Calculated properties

DFT (r2SCAN) predicts that the (211) surface of Fe2CuGe2 [Pmma] has a work function of 4.54 eV.
DFT (r2SCAN) gives the (111) YFeSi₂ surface [P2₁/m, monoclinic] a surface energy of 1.33 J/m².
DFT (r2SCAN) predicts that Ta₅Ru [C2/m, monoclinic] has a net magnetic moment of 0.00 μB per atom.
DFT-PBEsol predicts that the (105) TiTa₂C₃ surface [Immm, orthorhombic] has a surface energy of 2.42 J/m².